Computed values

In0.8125Al0.1875As0.25P0.75–InP heterointerface grown on InP(001)
functional: HSE06 + SOC
CBM of the second layer relative to the first layer: -0.130 eV
VBM of the first layer relative to the second layer: 0.050 eV
theoretical E_g(first layer): 1.464 eV
theoretical E_g(second layer): 1.384 eV

In0.1875Al0.8125P–GaAs0.4375P0.5625 heterointerface grown on GaAs0.6875P0.3125(110)
functional: HSE06 + SOC
CBM of the second layer relative to the first layer: 0.381 eV
VBM of the first layer relative to the second layer: -0.698 eV
theoretical E_g(first layer): 2.218 eV
theoretical E_g(second layer): 1.902 eV

InAs0.1875P0.8125–InAs0.625P0.375 heterointerface grown on InP0.9375Sb0.0625(001)
functional: HSE06 + SOC
CBM of the second layer relative to the first layer: -0.200 eV
VBM of the first layer relative to the second layer: -0.263 eV
theoretical E_g(first layer): 1.154 eV
theoretical E_g(second layer): 0.690 eV

Si0.9375Ge0.0625–Si0.6875Ge0.3125 heterointerface grown on Si0.6875Ge0.3125(001)
functional: HSE06 + SOC
CBM of the second layer relative to the first layer: 0.206 eV
VBM of the first layer relative to the second layer: -0.142 eV
theoretical E_g(first layer): 0.935 eV
theoretical E_g(second layer): 1.000 eV

Al0.75Ga0.25Sb–AlSb heterointerface grown on GaSb(001)
functional: HSE06 + SOC
CBM of the second layer relative to the first layer: -0.012 eV
VBM of the first layer relative to the second layer: 0.118 eV
theoretical E_g(first layer): 1.350 eV
theoretical E_g(second layer): 1.456 eV

In0.0625Al0.9375N–Al0.0625Ga0.9375N heterointerface grown on GaN(0001)
functional: HSE06 + SOC
CBM of the second layer relative to the first layer: -0.899 eV
theoretical E_g(first layer): 4.718 eV
theoretical E_g(second layer): 3.346 eV

InAs0.625Sb0.375–In0.875Al0.125As0.25Sb0.75 heterointerface grown on InP0.3125Sb0.6875(001)
functional: HSE06 + SOC
remark: a layer has next to no gap
CBM of the second layer relative to the first layer: 0.416 eV
VBM of the first layer relative to the second layer: -0.118 eV
theoretical E_g(first layer): -0.086 eV
theoretical E_g(second layer): 0.212 eV

β-Al1.25In0.5Ga0.25O3/β-In0.25Ga1.75O3 on β-In0.25Ga1.75O3(−201)
functional: a dielectric-dependent hybrid + SOC
CBM of the second layer relative to the first layer: -0.688 eV
theoretical E_g(first layer): 5.560 eV
theoretical E_g(second layer): 4.757 eV

Si0.53125Ge0.46875–Si0.78125Ge0.125Sn0.09375 heterointerface grown on Si(001)
functional: HSE06 + SOC
CBM of the second layer relative to the first layer: -0.147 eV
VBM of the first layer relative to the second layer: -0.034 eV
theoretical E_g(first layer): 0.799 eV
theoretical E_g(second layer): 0.618 eV

In0.5625Al0.0625Ga0.375As–GaAs0.4375Sb0.5625 heterointerface grown on InP(001)
functional: HSE06 + SOC
CBM of the second layer relative to the first layer: 0.472 eV
VBM of the first layer relative to the second layer: -0.470 eV
theoretical E_g(first layer): 0.691 eV
theoretical E_g(second layer): 0.693 eV

K0.5Na0.5Ta0.5Nb0.5O3–La0.5Y0.5ScO3 heterointerface grown on KSbO3(001)
functional: a dielectric-dependent hybrid + SOC
remark: this method failed a lab check: barrier for electrons
CBM of the second layer relative to the first layer: 2.894 eV

β-Al0.5Ga1.5O3/β-Al1.25Ga0.75O3 on β-Al0.75Ga1.25O3(−201)
functional: a dielectric-dependent hybrid + SOC
CBM of the second layer relative to the first layer: 0.728 eV
theoretical E_g(first layer): 5.610 eV
theoretical E_g(second layer): 6.578 eV

CdS0.5625Se0.4375–Hg0.6875Mg0.3125S0.6875Se0.3125 heterointerface grown on InP(001)
functional: HSE06 + SOC
CBM of the second layer relative to the first layer: -0.463 eV
VBM of the first layer relative to the second layer: -0.131 eV
theoretical E_g(first layer): 1.697 eV
theoretical E_g(second layer): 1.102 eV

β-Al0.75Ga1.25O3–β-Al0.25Ga1.75O3 heterointerface grown on β-Al0.25Ga1.75O3(−201)
functional: a dielectric-dependent hybrid + SOC
CBM of the second layer relative to the first layer: -0.407 eV
theoretical E_g(first layer): 5.817 eV
theoretical E_g(second layer): 5.306 eV

Si0.96875Sn0.03125–Si0.25Ge0.75 heterointerface grown on Si0.25Ge0.75(110)
functional: HSE06 + SOC
CBM of the second layer relative to the first layer: 0.429 eV
VBM of the first layer relative to the second layer: -0.374 eV
theoretical E_g(first layer): 0.888 eV
theoretical E_g(second layer): 0.943 eV

In0.375Al0.5Ga0.125Sb–InAs0.375Sb0.625 heterointerface grown on InP0.375Sb0.625(001)
functional: HSE06 + SOC
remark: a layer has next to no gap
CBM of the second layer relative to the first layer: -0.931 eV
VBM of the first layer relative to the second layer: -0.107 eV
theoretical E_g(first layer): 1.016 eV
theoretical E_g(second layer): -0.023 eV